Formula	Case	Method	Remark	Log10 of the uptake rate on Ru(0001) over that on H-terminated cristobalite (150 °C)	Log10 of the uptake rate on Ru(0001) over that on H-terminated cristobalite (250 °C)	Log10 of the uptake rate on Ru(0001) over that on H-terminated cristobalite (350 °C)
bare Ru(0001) versus α-cristobalite SiO2(101) with 4.9 Si-H per nm²	initial uptake of tricarbonyl(trimethylenemethane)ruthenium after the inhibitor (dimethylamino)trimethylsilane (100 Pa; a full layer wherever it stays), P_prec = 10 Pa	transition-state theory on rev-vdW-DF2//r²SCAN+rVV10 (no better than guessing on published processes)	this method missed its lab check on sticking probabilities; first steps on ideal surfaces, not a film's selectivity; this approach missed its lab check on selectivity; uptake on H-terminated cristobalite may be too high; uptake on Ru(0001) is rough	3.6	2.5	1.7